Computed values

## Zn4Te3Se (space group P-43m)
r2SCAN results
Frohlich coupling (hole): 0.56
Frohlich coupling (electron): 0.28

## BaPd2S4 (space group #11)
r2SCAN results
Frohlich coupling (hole): 1.6
Frohlich coupling (electron): 1.3

## BaSb2O6 (space group P-31m)
r2SCAN results
Frohlich coupling (hole): 6.5
Frohlich coupling (electron): 2.4

## Cu2CdSiTe2Se2 (space group #42)
r2SCAN results
Frohlich coupling (hole): 0.37
Frohlich coupling (electron): 0.18

## ordered CdSe0.25S0.75 (space group #31)
r2SCAN results
Frohlich coupling (hole): 1.3
Frohlich coupling (electron): 0.51

## CdGaSbTe (space group #160)
r2SCAN results
Frohlich coupling (hole): 0.18
Frohlich coupling (electron): 0.059

## ordered MoSe1.5S0.5 (space group #156)
r2SCAN results
Frohlich coupling (hole): 0.030
Frohlich coupling (electron): 0.031

## monoclinic hafnium oxide
r2SCAN results
Frohlich coupling (hole): 3.7
Frohlich coupling (electron): 2.8